crystal	space group	theory	remark	result
FeVB3	Cmcm	DFT-PBE	-	enthalpy of formation -0.6 eV atom⁻¹
Cs3NiO6	P-1	r2SCAN+U	the magnetic order is undecided	net magnetization 0.3 Bohr magnetons per atom
MgBaO2	I-42d	HSEsol	-	enthalpy of formation -2.6 eV atom⁻¹
WHgPb2O6	R3	DFT-r2SCAN	-	ρ 9.93 g cm⁻³; E_compound − E_competing phases 54 meV/atom; atomization energy per atom 4.64 eV atom⁻¹
Mn4PbSb3	P-6m2	DFT-r2SCAN	-	net magnetization 1.8 Bohr magnetons per atom
Hf3O4F4	Cmmm	PBE0	-	volume 14 Å3/atom
TbCs3S3	C2/m	DFT-r2SCAN	-	ρ 3.77 g cm⁻³; E_compound − E_competing phases 37 meV/atom
TaGdC2	R-3m	DFT-r2SCAN	the magnetic order is undecided	largest atom-resolved magnetic moment 6.92 Bohr magnetons; volume magnetization μ0M 0.00 T; abs((N_↑ − N_↓)/(N_↑ + N_↓)) at EF 0.0 %; energy by which FM order is favored over the best competing order -2 meV per magnetic atom